Simulation summary

With HSE06 hybrid DFT, we obtain for rutile-type ZrO2 (P42/mnm) (+3% biaxial strain in the (001) plane) a theoretical band gap of 5.00 eV. In experiments on ZrO2 (phase not stated), the band gap is 5.8 eV (gate oxide).